crystal & space group & case & functional & E_surf [J m⁻²] \\
\hline
CoNi2Si6 & Cmcm & (131) surface plane, without spin polarization & DFT (PBEsol) & 1.4 \\